Calculated properties

crystal  symmetry  method  result
Sr$_6$RhAg  P$\bar{3}$1c, #163  r2SCAN meta-GGA  plasma frequency 1.65 eV; rms Fermi velocity 2.48 ×10⁵ m/s; resistivity times mean free path 49.6 ×10⁻¹⁶ Ω m²; lowest plasma frequency 1.51 eV; highest plasma frequency 1.91 eV; resistivity times mean free path along best axis 38.3 ×10⁻¹⁶ Ω m²
NbTeSe$_2$  P2/m, #10  r2SCAN+rVV10  plasma frequency 3.74 eV; rms Fermi velocity 5.13 ×10⁵ m/s; resistivity times mean free path 21.0 ×10⁻¹⁶ Ω m²; lowest plasma frequency 1.43 eV; highest plasma frequency 5.51 eV; resistivity times mean free path along best axis 11.5 ×10⁻¹⁶ Ω m²
Fe2ZrGe  Fm-3m  r2SCAN meta-GGA  plasma frequency 2.58 eV; rms Fermi velocity 2.36 ×10⁵ m/s; resistivity times mean free path 19.2 ×10⁻¹⁶ Ω m²
VMo$_4$Si$_3$  I4/mcm, #140  r2SCAN meta-GGA  plasma frequency 3.03 eV; rms Fermi velocity 3.01 ×10⁵ m/s; resistivity times mean free path 17.8 ×10⁻¹⁶ Ω m²; lowest plasma frequency 2.97 eV; highest plasma frequency 3.14 eV; resistivity times mean free path along best axis 17.5 ×10⁻¹⁶ Ω m²
Hf6RuN  P-1  r2SCAN meta-GGA  plasma frequency 2.55 eV; rms Fermi velocity 3.23 ×10⁵ m/s; resistivity times mean free path 26.0 ×10⁻¹⁶ Ω m²; lowest plasma frequency 2.19 eV; highest plasma frequency 3.03 eV; resistivity times mean free path along best axis 18.4 ×10⁻¹⁶ Ω m²
SrPd5Ag7  Imm2  r2SCAN meta-GGA  plasma frequency 4.19 eV; rms Fermi velocity 6.14 ×10⁵ m/s; resistivity times mean free path 18.7 ×10⁻¹⁶ Ω m²; lowest plasma frequency 3.82 eV; highest plasma frequency 4.57 eV; resistivity times mean free path along best axis 15.3 ×10⁻¹⁶ Ω m²
NbWMo$_4$  Cmmm, #65  r2SCAN meta-GGA  plasma frequency 7.05 eV; rms Fermi velocity 8.13 ×10⁵ m/s; resistivity times mean free path 8.59 ×10⁻¹⁶ Ω m²; lowest plasma frequency 6.94 eV; highest plasma frequency 7.24 eV; resistivity times mean free path along best axis 8.26 ×10⁻¹⁶ Ω m²
ScV$_2$Ga$_4$  I4/mmm, #139  r2SCAN meta-GGA  plasma frequency 2.72 eV; rms Fermi velocity 3.16 ×10⁵ m/s; resistivity times mean free path 22.9 ×10⁻¹⁶ Ω m²; lowest plasma frequency 2.00 eV; highest plasma frequency 3.02 eV; resistivity times mean free path along best axis 18.1 ×10⁻¹⁶ Ω m²
Ti$_6$NbRu$_5$  Immm, #71  r2SCAN meta-GGA  plasma frequency 4.72 eV; rms Fermi velocity 4.38 ×10⁵ m/s; resistivity times mean free path 10.4 ×10⁻¹⁶ Ω m²; lowest plasma frequency 4.06 eV; highest plasma frequency 5.19 eV; resistivity times mean free path along best axis 9.10 ×10⁻¹⁶ Ω m²
Ti$_2$VPd$_8$  C2/m, #12  r2SCAN meta-GGA  plasma frequency 2.08 eV; rms Fermi velocity 2.08 ×10⁵ m/s; resistivity times mean free path 25.8 ×10⁻¹⁶ Ω m²; lowest plasma frequency 1.83 eV; highest plasma frequency 2.22 eV; resistivity times mean free path along best axis 21.7 ×10⁻¹⁶ Ω m²
PtAu$_7$Zn$_4$  P$\bar{1}$, #2  r2SCAN meta-GGA  plasma frequency 5.15 eV; rms Fermi velocity 7.74 ×10⁵ m/s; resistivity times mean free path 15.4 ×10⁻¹⁶ Ω m²; lowest plasma frequency 4.38 eV; highest plasma frequency 5.59 eV; resistivity times mean free path along best axis 12.8 ×10⁻¹⁶ Ω m²
Y$_8$CSe$_4$S$_3$  R$\bar{3}$m, #166  r2SCAN meta-GGA  plasma frequency 2.93 eV; rms Fermi velocity 4.83 ×10⁵ m/s; resistivity times mean free path 30.2 ×10⁻¹⁶ Ω m²; lowest plasma frequency 2.54 eV; highest plasma frequency 3.10 eV; resistivity times mean free path along best axis 27.4 ×10⁻¹⁶ Ω m²
CuMnFeTe$_3$  P2$_1$/m, #11  r2SCAN+rVV10  plasma frequency 2.37 eV; rms Fermi velocity 3.88 ×10⁵ m/s; resistivity times mean free path 37.1 ×10⁻¹⁶ Ω m²; lowest plasma frequency 1.03 eV; highest plasma frequency 3.57 eV; resistivity times mean free path along best axis 18.4 ×10⁻¹⁶ Ω m²
Nb$_5$B$_2$P  I4/mcm, #140  r2SCAN meta-GGA  plasma frequency 3.22 eV; rms Fermi velocity 5.06 ×10⁵ m/s; resistivity times mean free path 25.6 ×10⁻¹⁶ Ω m²; lowest plasma frequency 3.21 eV; highest plasma frequency 3.22 eV; resistivity times mean free path along best axis 24.6 ×10⁻¹⁶ Ω m²
Ba$_2$AuGa$_3$Al$_4$  P$\bar{4}$m2, #115  r2SCAN meta-GGA  plasma frequency 3.90 eV; rms Fermi velocity 6.10 ×10⁵ m/s; resistivity times mean free path 21.6 ×10⁻¹⁶ Ω m²; lowest plasma frequency 2.34 eV; highest plasma frequency 4.48 eV; resistivity times mean free path along best axis 17.0 ×10⁻¹⁶ Ω m²
ZrPd5In4  P4/mmm  r2SCAN meta-GGA  plasma frequency 5.17 eV; rms Fermi velocity 6.93 ×10⁵ m/s; resistivity times mean free path 13.7 ×10⁻¹⁶ Ω m²; lowest plasma frequency 3.38 eV; highest plasma frequency 5.87 eV; resistivity times mean free path along best axis 11.1 ×10⁻¹⁶ Ω m²
Ca$_4$Pd$_2$Ag$_3$  P$\bar{3}$m1, #164  r2SCAN meta-GGA  plasma frequency 4.20 eV; rms Fermi velocity 6.18 ×10⁵ m/s; resistivity times mean free path 18.3 ×10⁻¹⁶ Ω m²; lowest plasma frequency 4.12 eV; highest plasma frequency 4.23 eV; resistivity times mean free path along best axis 17.7 ×10⁻¹⁶ Ω m²
SrRhIr$_2$Ga$_4$  R$\bar{3}$m, #166  r2SCAN meta-GGA  plasma frequency 3.56 eV; rms Fermi velocity 4.36 ×10⁵ m/s; resistivity times mean free path 20.5 ×10⁻¹⁶ Ω m²; lowest plasma frequency 1.91 eV; highest plasma frequency 4.15 eV; resistivity times mean free path along best axis 16.4 ×10⁻¹⁶ Ω m²
HfZn8  I4/mmm  r2SCAN meta-GGA  plasma frequency 5.49 eV; rms Fermi velocity 7.75 ×10⁵ m/s; resistivity times mean free path 13.7 ×10⁻¹⁶ Ω m²; lowest plasma frequency 5.28 eV; highest plasma frequency 5.89 eV; resistivity times mean free path along best axis 12.9 ×10⁻¹⁶ Ω m²
Ba$_5$Sr$_4$In$_4$  I4/m, #87  r2SCAN meta-GGA  plasma frequency 1.46 eV; rms Fermi velocity 1.95 ×10⁵ m/s; resistivity times mean free path 48.6 ×10⁻¹⁶ Ω m²; lowest plasma frequency 1.43 eV; highest plasma frequency 1.53 eV; resistivity times mean free path along best axis 43.1 ×10⁻¹⁶ Ω m²
Sc$_3$Sn$_7$  Cmmm, #65  r2SCAN meta-GGA  plasma frequency 3.98 eV; rms Fermi velocity 6.50 ×10⁵ m/s; resistivity times mean free path 22.4 ×10⁻¹⁶ Ω m²; lowest plasma frequency 2.96 eV; highest plasma frequency 4.53 eV; resistivity times mean free path along best axis 18.2 ×10⁻¹⁶ Ω m²
Fe2Ni9Sn  P4/mmm  r2SCAN meta-GGA  plasma frequency 4.30 eV; rms Fermi velocity 3.92 ×10⁵ m/s; resistivity times mean free path 14.9 ×10⁻¹⁶ Ω m²; lowest plasma frequency 3.78 eV; highest plasma frequency 4.53 eV; resistivity times mean free path along best axis 13.2 ×10⁻¹⁶ Ω m²
Y$_3$Ir$_2$Zn$_9$  Immm, #71  r2SCAN meta-GGA  plasma frequency 3.57 eV; rms Fermi velocity 3.76 ×10⁵ m/s; resistivity times mean free path 16.4 ×10⁻¹⁶ Ω m²; lowest plasma frequency 2.66 eV; highest plasma frequency 4.27 eV; resistivity times mean free path along best axis 11.8 ×10⁻¹⁶ Ω m²
TbCuSb$_2$  P4/nmm, #129  r2SCAN meta-GGA  plasma frequency 5.08 eV; rms Fermi velocity 8.77 ×10⁵ m/s; resistivity times mean free path 19.6 ×10⁻¹⁶ Ω m²; lowest plasma frequency 2.21 eV; highest plasma frequency 6.03 eV; resistivity times mean free path along best axis 14.6 ×10⁻¹⁶ Ω m²